First-principles data

Q: What does DFT (r2SCAN) give for neutral antisite phosphorus on the aluminum sublattice (P(Al)) (site 1 of 2) in tetragonal Al4Ga2P3Sb3 (P-4m2, tetragonal) (24-atom host supercell, chemical potentials taken from the elemental phases)?
A: The formation energy is 2.47 eV.

Task: estimate the BEEF-vdW result for neutral antisite nickel on the manganese sublattice (Ni(Mn)) (14-fold site) in tetragonal NiCo5Mn4 (P4/mmm, tetragonal) (40-atom host supercell, chemical potentials taken from the elemental phases) (remark: doubtful: it includes the strain energy of another functional's geometry).
Answer: formation energy 0.46 eV

Task: estimate the SevenNet-0 (machine-learned potential) result for a neutral Y-on-Al antisite (5-fold site) in YAl6 (P4/nbm) (28-atom cell, Al-rich).
Answer: formation energy 0.83 eV

Task: estimate the DFT-PBEsol result for a neutral indium monovacancy (V(In)) (site 2 of 2) in orthorhombic In2NAs (Pmc21, orthorhombic) (32-atom host supercell, chemical potentials taken from the elemental phases).
Answer: formation energy 2.92 eV

Task: estimate the BEEF-vdW result for a neutral platinum monovacancy (V(Pt)) in orthorhombic PtRh2 (Pnma, orthorhombic) (24-atom supercell, Rh-rich conditions) (remark: doubtful: it includes the strain energy of another functional's geometry).
Answer: formation energy 1.36 eV

Q: What does DFT-PBEsol give for a neutral selenium monovacancy (V(Se)) (site 2 of 3) in monoclinic Pb4Se3Te (C2/m, monoclinic) (32-atom host supercell, chemical potentials taken from the elemental phases)?
A: The formation energy is 2.22 eV.

Task: estimate the DFT (r2SCAN) result for a neutral Sr vacancy (12-fold site) in Sr3Pd4Sb4 (Immm) (33-atom cell, from the pure elements).
Answer: formation energy 3.87 eV

Q: What does hybrid DFT (HSE06) give for a neutral sulfur monovacancy (V(S)) in rhombohedral YLaPS (R3m, rhombohedral) (52-atom host supercell, chemical potentials taken from the elemental phases) (remark: doubtful: it includes the strain energy of another functional's geometry)?
A: The formation energy is 4.82 eV.

Task: estimate the SevenNet-0 (machine-learned potential) result for a neutral La vacancy in BaLaAuTe3 (Cmcm) (36-atom cell, from the pure elements).
Answer: formation energy 4.54 eV

Q: What does DFT-PBEsol give for neutral antisite ruthenium on the zirconium sublattice (Ru(Zr)) in hexagonal Ga3RuZr2 (P63/mmc, hexagonal) (36-atom host supercell, chemical potentials taken from the elemental phases)?
A: The formation energy is 0.71 eV.

Q: What does optB88-vdW give for neutral antisite silver on the platinum sublattice (Ag(Pt)) (site 4 of 4) in tetragonal AgPt9Y2 (P4/mmm, tetragonal) (24-atom host supercell, chemical potentials taken from the elemental phases) (remark: doubtful: it includes the strain energy of another functional's geometry)?
A: The formation energy is 0.37 eV.

Q: What does DFT (r2SCAN) give for a neutral ruthenium monovacancy (V(Ru)) in cubic RuNb3 (Pm-3n, cubic) (32-atom supercell, Ru-rich conditions)?
A: The formation energy is 4.51 eV.

Task: estimate the mBEEF result for a neutral cesium interstitial (Cs(i)) in orthorhombic Cs2SeS2 (Cmc21, orthorhombic) (40-atom host supercell, chemical potentials taken from the elemental phases) (remark: doubtful: it includes the strain energy of another functional's geometry).
Answer: formation energy 1.50 eV

Task: estimate the r²SCAN+D4 result for a neutral aluminum interstitial (Al(i)) in triclinic Al2CdS3Se (P1, triclinic) (35-atom host supercell, chemical potentials taken from the elemental phases) (remark: doubtful: it includes the strain energy of another functional's geometry).
Answer: formation energy 3.06 eV

Q: What does DFT (r2SCAN) give for a neutral Te interstitial in La2YIn3Te6 (C2/m) (36-atom cell, from the pure elements)?
A: The formation energy is 1.14 eV.

Task: estimate the DFT-PBEsol result for neutral antisite silicon on the germanium sublattice (Si(Ge)) (next to 3 Ge and 1 Si) in orthorhombic SiGe (Imm2, orthorhombic) (32-atom supercell, Si-rich conditions).
Answer: formation energy 0.06 eV